formula, functional, Θ_D (elastic) [K]
CrVO4-type GaPO4, r2SCAN, 658.9